Computed values

Calculations on ZrReSi (P-62m) with r2SCAN yield a ΔEf of -0.83 eV atom⁻¹. Calculations on monoclinic In₂Ge₂O₇ with r2SCAN yield a ΔEf of -1.84 eV atom⁻¹. Calculations on FeSb₄ (C2/m) (without spin polarization) with r2SCAN yield a ΔEf of 0.12 eV atom⁻¹. With r²SCAN+rVV10, we obtain for AgGaSeS (Cc) a ΔEf of -0.57 eV atom⁻¹. Calculations on In₃AsSe₃ (R3m) with r²SCAN+rVV10 yield a ΔEf of -0.24 eV atom⁻¹. Calculations on YMoN₃ (Pna2₁) with r2SCAN yield a ΔEf of -1.07 eV atom⁻¹. With r2SCAN, we obtain for Li₆TeO₆ (R-3) a ΔEf of -1.96 eV atom⁻¹. With r2SCAN, we obtain for HfMoTc₂ (Fm-3m) a ΔEf of -0.32 eV atom⁻¹. Calculations on FeVSbO₆ (P4₂nm) with r²SCAN+U yield a ΔEf of -1.96 eV atom⁻¹. With r2SCAN, we obtain for DyNbO₄ (I4₁/amd) a ΔEf of -3.36 eV atom⁻¹. With r2SCAN, we obtain for ThSn₂O₆ (C2/m) a ΔEf of -2.56 eV atom⁻¹. With r2SCAN, we obtain for Cu₃Nb₂O₈ (P-1) a ΔEf of -1.88 eV atom⁻¹.